Computed values

Formula	Space group	Case	Method	Remark	Result	measured
Mg4STe3	Cm, no. 8	-	TASK	-	computed lowest direct bandgap 4.131 eV	-
ZrGe2O6	P-31m	-	PET-MAD-S 1.6 (machine-learned potential)	-	lowest q = 0 optical phonon frequency ν_opt (minus sign if imaginary) 178.1 cm-1; orientation-averaged phonon thermal conductivity at 300 K 16.61 W/m-K; 300 K lattice thermal conductivity (LTC) transverse to the c axis 17.37 W/m-K; c-axis lattice thermal conductivity at 300 K 15.08 W/m-K; directionally averaged lattice thermal conductivity at 300 K without isotope scattering 17.07 W/m-K	-
Al2B2P3Sb	R3m, no. 160	-	AM05	-	computed lowest direct bandgap 0.750 eV	-
SrRuP	P4/nmm, no. 129	-	hybrid DFT (HSE06)	-	computed VBM–CBM gap 0.0 eV	-
GaSbO4	P21/c, no. 14	-	DFT (PBEsol)	without LO-TO splitting	highest Γ-point phonon frequency 768 cm-1	-
In2GaAlP4	Cm, no. 8	-1.2% biaxial strain in the (100) plane	hybrid DFT (HSE06)	-	computed VBM–CBM gap 1.9 eV	unstrained Al0.25Ga0.25In0.5P (alloy, F-43m): band gap 2.25 eV (disordered alloy, at direct-indirect crossover composition)
BN	P-6m2, no. 187	-4.5% uniaxial strain along [1-100]	rev-vdW-DF2	-	strain energy 49.89 meV per atom; σ_uniaxial (tensile > 0) -40.50 GPa	-
ScAgW2O8	I-4m2, no. 119	at 7.5 GPa	DFT (PBEsol)	doubtful	mean high-frequency relative permittivity 4.887; n_avg (long-wavelength limit, mean over directions) 2.211	-
SnPbSi6	P-42m	-	DFT (r2SCAN)	-	polycrystalline shear modulus in the Voigt-Reuss-Hill approximation 48.46 GPa; Hill-averaged Young's modulus 119.4 GPa; elastic constant C11 121.2 GPa; elastic constant C12 51.44 GPa; elastic constant C13 49.51 GPa; elastic constant C33 125.0 GPa	-
MoTaAlC	P-6m2, no. 187	-	DFT (r2SCAN)	-	ρ_calc 9.510 g/cc; average distance from each atom to its closest neighbor 2.303 Å; unit-cell edge length a 3.060 Å; c-axis lattice parameter 13.61 Å; ⟨dNN⟩ (Mo site, 3-fold coordination) 2.112 Å	-
inverse Heusler Ti2CoGa	-	-	DFT (r2SCAN)	doubtful; without LO-TO splitting	highest Γ-point phonon frequency 285 cm-1	-
Be2Cd4SeTe5	P3m1, no. 156	-	DFT (PBEsol)	-	elastic constant C33 93.66 GPa; elastic constant C44 14.51 GPa; Poisson's ratio (Hill) 0.335; speed of sound (longitudinal, polycrystalline) 3.515 km s⁻¹; polycrystalline shear wave velocity 1.751 km s⁻¹; Debye temperature ΘD from the average sound velocity 190.3 K	-
NbRuMo2	Imm2, no. 44	-	DFT (PBEsol)	-	Poisson's ratio (Hill) 0.320; speed of sound (longitudinal, polycrystalline) 6.239 km s⁻¹; polycrystalline shear wave velocity 3.208 km s⁻¹; Debye temperature ΘD from the average sound velocity 430.1 K	-
Ta4AuC2P	P-6m2, no. 187	-	DFT (r2SCAN)	-	unit-cell edge length a 3.234 Å; c-axis lattice parameter 12.48 Å; ρ_calc 14.33 g/cc; average distance from each atom to its closest neighbor 2.320 Å	-
Ta3Ir5	Amm2, no. 38	-	PET-MAD-S 1.6 (machine-learned potential)	-	atomic volume 15 Å³/atom	-
Ag2RuBr6	R-3, no. 148	-	r²SCAN+rVV10	-	lowest q = 0 optical phonon frequency ν_opt (minus sign if imaginary) 27.15 cm-1	-
CaZnAl	F-43m, no. 216	-	PET-MAD-S 1.6 (machine-learned potential)	without LO-TO splitting	highest Γ-point phonon frequency 207 cm-1	-
ScTi2PtN	I4/mcm, no. 140	-	DFT-LDA	-	atomic volume 14 Å³/atom	-
LaPt4Al3	R-3m, no. 166	-	DFT (PBEsol)	without LO-TO splitting	highest Γ-point phonon frequency 356 cm-1	-
D022 TaPd3	I4/mmm, no. 139	-	DFT (r2SCAN)	-	(ρλ)_ab 13.92 10⁻¹⁶ Ω m²; c-axis resistivity–mean free path product 17.93 10⁻¹⁶ Ω m²	-
AlBAs2	P-4m2, no. 115	-3% biaxial strain in the (100) plane	DFT (r2SCAN)	-	c-axis lattice parameter 10.44 Å; ρ_calc 4.513 g/cc; average distance from each atom to its closest neighbor 2.202 Å; d_min(As–first shell) 2.101 Å; first-shell As bond distance (max.) 2.378 Å; (100) out-of-plane strain 1.669 %	-
RbCsSc2Te4	P-6m2, no. 187	-	DFT (PBEsol)	doubtful	mean high-frequency relative permittivity 8.431; n_avg (long-wavelength limit, mean over directions) 2.904	-
BeCdGeS3O	P1, no. 1	-	hybrid DFT (HSE06)	doubtful	harmonic average of the effective mass of holes over crystal directions 1.505 m_0	-
La2PSe	P4/mmm, no. 123	-	PET-OMat-S (machine-learned potential)	-	polycrystalline shear modulus in the Voigt-Reuss-Hill approximation 37.96 GPa; Hill-averaged Young's modulus 96.66 GPa; elastic constant C11 119.1 GPa; elastic constant C12 71.13 GPa; elastic constant C13 21.57 GPa; elastic constant C33 172.3 GPa	-